CuAu-I ordered As2GaIn [P-4m2], (H_i–Sn_In) defect complex, 0 charge state, (001) monolayer superlattice of In and Ga planes approximating the largely random alloy by r²SCAN -> Bader charge of Ga (mean over 2 atoms 4.4 Å from the defect's centre) 0.68 e, Bader charge of In (mean over 2 atoms 4.4 Å from the defect's centre) 0.70 e, Bader charge of As (one atom 5.5 Å from the defect's centre) -0.70 e
GaN, (Be_Ga–Al_Ga) defect complex, charge state -1 by r²SCAN -> Bader charge of Ga (one atom 3.5 Å from the defect's centre) 1.60 e, Bader charge of Ga (one atom 3.9 Å from the defect's centre) 1.60 e, Bader charge of Ga (one atom 4.5 Å from the defect's centre) 1.60 e, Bader charge of N (one atom 4.6 Å from the defect's centre) -1.61 e
TaN [P-6m2], Ga migration by the interstitial mechanism by r²SCAN -> Bader charge of Ga (at the transition state) -0.08 e, magnetic moment of Ga (at the transition state) 0 μB, relaxation volume (at the transition state) 20.2 Å³, shortest Ga-N distance (at the transition state) 1.73 Å, shortest Ga-Ta distance (at the transition state) 2.22 Å
AsGa, (Te_As–Si_As) defect complex, charge 0, atom: Ga with 1 Si at 2.36 Å, 2 As at 2.44 Å and 1 Te at 2.71 Å, 2.4 Å from the defect by r²SCAN -> Bader charge of Ga (ground state) 0.45 e, change in the Bader charge of Ga (from the perfect crystal) -0.22 e